- CrPd6Ru2 (Immm): r2SCAN meta-GGA (remark: doubtful) magnetization M 0.2 μ_B/atom
- (112̄0) Ir₂Co₃Ag surface (P3m1), 4.0 Å film: r2SCAN meta-GGA magnetization M 1.2 μ_B/atom
- V2Fe3Si (P63/mmc): vdW-DF2 magnetization M 0.7 μ_B/atom
- ZrNbMn₂ (Fm3̄m): DFT-LDA magnetization M 0.1 μ_B/atom